Computed values

HfO₂ with vanadium on 12.5% of its cation sites and charge-compensating vacancies on 3.12% of its cation sites, in the polar orthorhombic Pca2_1 phase, stress-free, one quasi-random Hf27V4O64 cell, lowest unconstrained path found for polarization reversal in 32 formula units by HSE06 on r2SCAN+rVV10 geometries -> theoretical VBM–CBM gap (at the transition state) 3.1 eV
amorphous In-Ga oxide (In:Ga = 3:1), O atom (of a hydroxyl; neighbours In at 2.18 Å (which has 6 O), In at 2.21 Å (5 O), In at 2.24 Å (6 O); H at 0.988 Å; 0.99 Å from the defect) at interstitial H (charge +1; as a hydroxyl; nearest metals In at 2.5 Å, In at 2.6 Å, In at 2.8 Å, In at 2.9 Å and In at 2.9 Å), 1 eV broadening, energy scale calibrated to ZnO's measured peak by LAK with a full core hole on r2SCAN geometries (remark: not checked against measurements; a learned potential made the glass) -> σ_peak (O K-edge absorption, 1st of 2 peaks) 1.15 Mb, cross section at the 2nd of 2 maxima in the O K-edge NEXAFS 1.09 Mb
bare W(110) slab, trichloro(cyclopentadienyl)hafnium adsorbed on a full inhibitor layer of butanethiol (bound by BuSH → C4H9* + S* + ½ H2; 2.7 per nm²), 1.48 nm² cell by optB88-vdW//r2SCAN+rVV10 (remark: not checked against measurements) -> molecular adsorption energy (negative if bound) -0.91 eV
the reaction CuI* + B* → Cu* + BI* on Cu(111) by r2SCAN+rVV10//rev-vdW-DF2 (remark: the same calculation in rev-vdW-DF2 missed its lab check; the saddle is only one stage's, and another may be higher; a lower minimum lies just before the saddle; DFT didn't follow the whole path; the top lies below the separated reactants or products) -> activation barrier from reactants adsorbed at infinite separation -0.02 eV
atomic Cl adsorbed on Si-terminated tetragonal MoSi2(112) precovered with 16.9 Si per nm², 1.24 nm² cell by optB88-vdW//rev-vdW-DF2 (remark: the same calculation in rev-vdW-DF2 missed its lab check on clean surfaces; the surface itself rearranges; the layer rearranges into a lower form than its reference; the layer has a lower arrangement that the search missed) -> adsorption energy, with more negative values meaning stronger binding -3.87 eV, E_ads − E_ads(clean surface), positive if weaker -0.10 eV
hydrolytic cleavage of the germanium–oxygen bond of the GeO₂ model compound GeCl₃-OGeH₃ by H2O in an aqueous medium, 3 further explicit waters, in pure water, associative path by ωB97M-V/SMD//B3LYP-D4 (remark: this method missed its lab check) -> Eel(product complex) − Eel(separated reactants) -20.4 kJ mol⁻¹
extra H2O (molecular or dissociated to form two hydroxyls) in amorphous InGaZnO₄, at a site beside a void where it rests at charge 0 as two hydroxyls, with O bonded to In at 2.15 Å, In at 2.25 Å, Ga at 2.27 Å, and O bonded to Zn at 2.05 Å, Zn at 2.12 Å, In at 2.38 Å by DD-PBE0 (remark: a learned potential made the glass; not checked against measurements, and a related check on crystals missed; one site in one model) -> total energy of the two-hydroxyl configuration minus that of the molecular configuration -0.20 eV
the gas-phase protolysis MoH2Cp2 + HI → MoHCp2I + H2 by ωB97M-V//ωB97X-D3(BJ) (remark: this method missed its lab check on activation energies) -> enthalpy of activation at 298 K (singlet pathway, from separated reactants) 71.7 kJ mol⁻¹
the aqueous cleavage of the Si-O bond of Si(CH3)2(OSi(CH3)3)-OSi(CH3)3 by OH⁻, 3 further explicit waters, etchant at 1 mol/L, associative path by ωB97M-V/SMD//B3LYP-D4 (remark: this method missed its lab check) -> electronic energy change on forming the reactant complex from the isolated reactants -37.1 kJ mol⁻¹, ΔE_elec of TS1 (Si-O formation) vs. separated reactants 6.4 kJ mol⁻¹, ΔE_elec of the intermediate (adduct) vs. separated reactants -6.4 kJ mol⁻¹, electronic energy of the second transition state (Si–O bond breaking) with respect to the isolated reactants 3.2 kJ mol⁻¹, Eel(product complex) − Eel(separated reactants) -53.8 kJ mol⁻¹
CH₃CNCH(ads) → CH₃CNC(ads) + H(ads) on Ni-terminated δ-Ni₂Si(100) (axes b < a < c) by optB88-vdW//rev-vdW-DF2 (remark: the same calculation in rev-vdW-DF2 missed its lab check) -> intrinsic activation energy of the surface step, from the adsorbed reactant 0.71 eV
(111)-oriented silicon in which every top surface atom carries one H atom, etch step (*Si)3Si• + NF3(g) → (*Si)3SiF + NF2(g) (the dangling bond taking F from NF3), 1.15 nm² cell by RPBE//r2SCAN+rVV10 (remark: r2SCAN+rVV10 missed its lab check on barriers; semilocal DFT tends to lower or remove radicals' barriers) -> activation barrier relative to the adsorbed reactants 0.02 eV, barrier height relative to the separated reactants 0.17 eV, reverse activation energy relative to the adsorbed products 3.10 eV, largest forward energy span between any two states of the reaction profile, including desorption 0.17 eV
WSi2 in I4/mmm by r²SCAN (remark: not checked against measurements) -> bulk ballistic conductance per unit area along [110] at 300 K 0.131 ×10¹⁵ S/m²
bare cubic TaN(100), distorted, Al atom (bonded to 3 C, and to N of the surface) of intact adsorbed AlMe3, coverage 0.65 per nm² by r2SCAN+rVV10 (remark: the thin slab distorts; the surface is metastable, as it has a lower form) -> shortest Al–C bond 1.97 Å, longest Al-C bond distance 2.04 Å, length of the Al-N bond to the substrate 1.91 Å, height h above the top non-H atom of the adsorbate-free slab 1.4 Å
β-silicon nitride in P6₃/m, carbon substituting for silicon (CSi), charge +1, spin 1/2, about Cs symmetry, nucleus: Si with 4 N at 1.72 to 1.73 Å, 1.72 Å from the atom with the most spin by DD-PBE0 on HSE06 geometries (remark: the isotropic part lacks core polarization) -> Si-29 contact hyperfine constant 30.4 MHz, ²⁹Si anisotropic hyperfine parameter b (with A∥ = a + 2b) 0.69 MHz
initially clean Ge(100)-p(2×2) with buckled dimers after adsorption of 4.7 F atoms per nm², reaction F(g) → F(surface), 1.28 nm² cell by r2SCAN+rVV10 (remark: this method missed its lab check on metals) -> ΔEr averaged over coverage from 0 to this value -4.63 eV
formation of Al(N(CH₃)₂)2Cl* and Rh(PF₃)₂* from Al(N(CH₃)₂)2* and RhCl(PF₃)₂* on the Al/Rh termination of RhAl(110) by harmonic transition-state theory on r2SCAN+rVV10//rev-vdW-DF2 (remark: the same calculation in rev-vdW-DF2 missed its lab check on barriers; only an estimate, as no saddle converged; further bonds break past the saddle) -> log10 k_fwd (s⁻¹ per site, unit coverages) at 200 °C 1.6, log10 k_fwd (s⁻¹ per site, unit coverages) at 300 °C 3.6, log10 k_fwd (s⁻¹ per site, unit coverages) at 400 °C 5.1, log10 of the reverse rate constant in s⁻¹ at 300 °C, per site at unit coverages -4.7
amorphous GaZnO_x (Ga/Zn = 2/1), Ga atom (neighbours O at 1.83, 1.83, 1.84 and 1.88 Å; nearest metal Zn at 2.84 Å; 1.45 Å from the defect) at an O vacancy (charge +1; the missing O was bonded to 3 Ga; nearest metals Ga at 1.5 Å, Ga at 2.2 Å, Ga at 2.6 Å, Zn at 3.3 Å and Ga at 3.3 Å) by r²SCAN (remark: a learned potential made the glass; this form is never the stable one in HSE06) -> s-projected atomic spin population (PAW sphere) 0.003 electrons, p contribution to the atom's net spin in its projector augmented-wave (PAW) sphere 0.005 electrons, d-projected spin population within the atomic PAW sphere 0.002 electrons
gas-phase dissociative electron attachment e⁻ + SnMe3(SiH3) → SnMe3⁻ + SiH3 by PBE0-D3(BJ)//ωB97X-D3(BJ) (remark: not checked against measurements) -> reaction threshold energy from thermochemistry at 0 K 1.34 eV
amorphous In-Zn oxide (In:Zn = 1:1), O atom (bonded to 3 In and 1 Zn; 3.63 Å from the defect) at an O vacancy (charge 0; the missing O was bonded to 1 In and 3 Zn; nearest metals In at 1.7 Å, Zn at 1.7 Å, Zn at 1.7 Å, Zn at 2.6 Å and Zn at 3.3 Å) by r²SCAN (remark: not checked against measurements; a learned potential made the glass; with the core hole its sign may differ) -> initial-state O 1s core-level binding energy shift relative to the O average in the defect-free film 0.29 eV, O 1s BE shift (initial state only, same atom, defective minus pristine) -0.12 eV
titanium aluminide (TiAl) in P4/mmm, random distribution of aluminum vacancies, 5.9 per 100 lattice sites, or 12% of the Al sites by GGA-PBEsol -> root-mean-square displacement of atoms from their ideal lattice positions 0.08 Å, largest principal strain against the perfect crystal at equal volume (in any cell, uncertain by up to 2 points) 2.1 %
a free-standing (10-10) film of 6 cation layers cut from wurtzite (P63mc) ZnO, 2×1 cell, with 5 H2O taken up on each face per 34 Å² cell by PBEsol on r2SCAN+rVV10 geometries (remark: the same calculation in r2SCAN+rVV10 missed its lab check) -> surface formation energy (mean of both faces, relative to the crystal and free H2O at 0 K) -1.3 J/m^2, average adsorption energy E_ads per H₂O molecule, referenced to the clean slab (negative if favourable) -0.974 eV
charge-compensated Gd/Ti co-doped polar orthorhombic HfO₂ (Pca2_1) with Gd on 6.25% and Ti on 3.12% of cation sites and vacancies on 1.56% of O sites, stress-free, one quasi-random Hf29Gd2TiO63 cell, uniform polarization reversal with oxygen crossing the cation planes, through Pbcm by DFT-LDA (remark: not checked against measurements) -> ferroelectric switching barrier 151.4 meV per formula unit, energy of the switched state relative to the initial state, with the dopant sites unchanged 7.2 meV per formula unit, spontaneous polarization Ps (half the switched charge along c) 67.7 μC/cm2
formation of the InCl₂(PH₃)⁺/Cl⁻ ion pair in electron collisions with free InCl₃(PH₃) molecules by r2SCAN-D4//ωB97X-D3(BJ) (remark: not checked against measurements) -> reaction threshold energy from thermochemistry at 0 K 7.36 eV
Si dangling bond (backed by two Si and one O) with added NH2 near the interface of HfO2 on Si(001), 0.5 Å into the Si from interface 1, the upper (001) face of Si against HfO2 by HSE (remark: one site in one model) -> net spin magnetic moment in charge state 0 0.00 μB
H₃O⁺-promoted hydrolysis of the Si–N bond of the Si3N4 model cluster Si(OH)₃-NH₂ in water, no further explicit waters, etchant at 1 mol/L, associative path by ωB97M-V/SMD//B3LYP-D4 (remark: this method missed its lab check; with so few waters the separated reactants lie too high, so the etchant seems too reactive) -> electronic energy change on forming the reactant complex from the isolated reactants -106.0 kJ mol⁻¹, ΔE_elec of TS1 (Si-O formation) vs. separated reactants -103.7 kJ mol⁻¹, ΔE_elec of the intermediate (adduct) vs. separated reactants -118.0 kJ mol⁻¹, ΔE(TS2, Si–N cleavage + H transfer) vs. separated reactants -32.9 kJ mol⁻¹, Eel(product complex) − Eel(separated reactants) -173.3 kJ mol⁻¹
amorphous SiO₂ bearing 4.1 OH groups per square nanometer, C atom (in C4H11O2Si; bonded to 3 H and O) of the adsorbed product of the step O-Si(nPr)(OMe)2* + H2O → O-Si(nPr)(OH)(OMe)* + MeOH (earlier: Si(nPr)(OMe)3 binds at O-H and loses OMe as MeOH), coverage 0.69 per nm² by PBEsol ΔSCF on r2SCAN+rVV10 geometries (remark: its lab check passed, but had no case like this; one small patch, and a learned potential made the glass; the surface is metastable, as it has a lower form; the product may have lower forms) -> C 1s core-level binding energy (CLBE, from the surface's pre-adsorption vacuum level, aligned to one measured peak) 291.96 eV
an isolated pair of neutral La and Ta atoms, lowest electronic state found, head-on collision, by centre-of-mass energy by scalar-relativistic r2SCAN (remark: not checked against measurements) -> r_min at 1000 eV 0.753 Å, r_min at 3000 eV 0.557 Å
aqueous cleavage of the Ga-O bond of Ga(OH)2(H2O)-OIn(OH)2(H2O) (a cluster model of an oxide of In, Ga, Zn or Sn, such as IGZO or ITO) by H2O2 (keeping its O-O bond), 3 further explicit waters, etchant at 1 mol/L, a path on which the metal first binds the new group by LC-ωPBE-D3(BJ)/SMD//B3LYP-D4 (remark: this method missed its lab check; includes the metal's uptake of water; the metal may hold too few waters; forms with a further bridge, which can be much lower, were left out) -> complexation free energy at 25 °C (reactant complex minus separated reactants) -31.5 kJ mol⁻¹, ΔG‡(TS1) vs. separated reactants (Ga–O formation + H transfer, 25 °C) -5.0 kJ mol⁻¹, Gibbs energy with respect to the infinitely separated reactants of the intermediate with the bond intact and a new group other than water coordinated to the metal at 25 °C -21.6 kJ mol⁻¹, G(TS2) − G(separated reactants) for the Ga–O bond-breaking step at 25 °C 12.4 kJ mol⁻¹, relative Gibbs energy of the post-reaction complex (25 °C, separated reactants as zero) -14.2 kJ mol⁻¹
F⁻-induced Si–C bond scission in Si(OH)₃–CH₃ (low-k SiCOH cluster model) in aqueous solution, 3 further explicit waters, etchant at 1 mol/L, associative path by ωB97M-V/C-PCM//B3LYP-D4 (remark: this method missed its lab check) -> complexation free energy at 25 °C (reactant complex minus separated reactants) 1.1 kJ mol⁻¹, activation free energy from the separated reactants to the first transition state (Si–F bond formation) at 25 °C 52.4 kJ mol⁻¹, ΔG(INT) vs. separated reactants (adduct, 25 °C) 40.9 kJ mol⁻¹, G_rel(TS2) at 25 °C (Si–C bond rupture and H transfer, separated reactants = 0) 150.0 kJ mol⁻¹, relative Gibbs energy of the post-reaction complex (25 °C, separated reactants as zero) -63.2 kJ mol⁻¹
gas-phase ion-pair formation e⁻ + YH(OMe)2 → Y(OMe)2⁺ + H⁻ + e⁻ by r2SCAN-D4//ωB97X-D3(BJ) (remark: not checked against measurements) -> reaction threshold energy from thermochemistry at 0 K 7.54 eV
a regular O atom near the interface of amorphous HfO2 on amorphous InGaZn4O7, 0.2 Å into the amorphous HfO2 from interface 1, total charge +1, reaction: O-H → H on another O, sought towards the channel's middle by HSE (remark: one path at one site in one model; not checked against measurements) -> forward activation energy 0.45 eV, reverse barrier 0.37 eV, energy difference between final and initial states, E_f − Ei 0.08 eV
aqueous conversion of [Cu(CH3S)(H2O)4]⁺ (square pyramidal, doublet, ligand bound by 1 thiol S) to [Cu(CH3S)(H2O)5]⁺ (octahedral, doublet, ligand bound by 1 thiol S), balanced by liquid water; ligand, in any protonation state: methanethiolate by PBE0-D3(BJ)/SMD//B3LYP-D4 with no outer waters (remark: not checked against measurements) -> standard Gibbs energy change at 25 °C 7.7 kJ mol⁻¹